{"formula": "SnSi4Ge2C3", "sg": "Cm", "xc": "r2SCAN", "remark": "doubtful: it includes the strain energy of another functional's geometry", "alloy formation enthalpy from the Cm parent compounds SnSi4Ge5 and SnSi4C5 [meV per atom]": 276.7}